rev-vdW-DF2 run on molybdenum adatom on Mo(110) with preadsorbed iodine at an areal density of 6.2 I atoms/nm², in-plane cell area 1.12 nm² finished: net Bader charge of the adsorbate = 0.32 e, work-function difference between the surface with and without the adsorbate = 0.17 eV, highest-frequency harmonic mode of the adsorbate = 202 1/cm
r2SCAN+rVV10 run on HCHO adsorbed on the clean Ru(0001) surface, 0.99 intact molecules per nm² finished: net Bader charge of the adsorbate = -0.63 e, ΔΦ_ads = -0.17 eV